DFT results

According to r²SCAN on HSE06 geometries, C on N's site next to Ti on Al's site in wurtzite AlN (P63mc) (charge +1, spin 1/2, about C3v symmetry, nucleus: N with 4 Al at 1.89 to 1.93 Å, 5.04 Å from the atom with the most spin) has a quadrupole coupling eQVzz/h of ¹⁴N of 0.25 MHz and a net spin on the atom (in its Voronoi cell) of 0.006 electrons.

According to PBEsol on HSE06 geometries, the Al-Zn pair (Al_{Ga}–Zn_{Ga}) in hexagonal GaN (charge 0, spin 1/2, about C1 symmetry, nucleus: N with 3 Ga at 1.91 to 1.95 Å and 1 Zn at 1.98 Å, 3.34 Å from the atom with the most spin) (remark: the sign means little, as η is near 1) has a quadrupole coupling eQVzz/h of ¹⁴N of -0.72 MHz.

According to r²SCAN on HSE06 geometries, N on O's site next to N on O's site in Si2N2O (Cmc21) (charge +1, spin 1/2, about Cs symmetry, nucleus: N with 3 Si at 1.71 to 1.74 Å, 3.66 Å from the atom with the most spin, mean of 2 alike) has a quadrupole coupling eQVzz/h of ¹⁴N of -2.06 MHz and a net spin on the atom (in its Voronoi cell) of 0.013 electrons.

At the r²SCAN on HSE06 geometries level, the C-Si pair (C_{B}–Si_{B}) in h-BN (at the measured lattice, charge +1, spin 1/2, about C1 symmetry, nucleus: N with 2 B at 1.41 to 1.44 Å and 1 Si at 1.68 Å, 1.68 Å from the atom with the most spin) shows a quadrupole coupling eQVzz/h of ¹⁴N of -1.39 MHz and a net spin on the atom (in its Voronoi cell) of 0.065 electrons.